DFT results

r2SCAN+rVV10 predicts that the band of the symmetric Si-C stretch of CH3 bonded to Si (mixed with the symmetric Si-O stretch of O bonded to two Si; one mode per cell) at the reacting site before the step O-SiMe3* + MgCp2 → O-Mg(C5H5)* + Si(C5H5)Me3 (earlier: SiMe3(NMe2) binds at O-H and loses NMe2 as HNMe2) on alpha-cristobalite SiO2 (101) surface carrying 4.9 × 10¹⁴ single silanols/cm² (1.6 nm² cell) (remark: less sure, as it couples to atoms that were held) has a share of the named motion in the band of 72 %.
r2SCAN+rVV10 predicts that the band of the Al-O stretch of OH bonded to two Al and Hf (mixed with the motion of the slab's own bonds; antisymmetric Al-O stretch of OH bonded to two Al; the lower in wavenumber of 2 such; one mode per cell) at the reacting site before the step O-H* + (O)2HfCl2* → (O)3HfCl* + HCl (earlier: HfCl4 binds at O-H and loses Cl as HCl, then the grafted group loses Cl as HCl to another O-H) on hydroxylated α-Al2O3(0001), with 15.3 bridging OH per nm² (1.4 nm² cell) (remark: less sure, as it couples to atoms that were held) has a share of the named motion in the band of 23 %.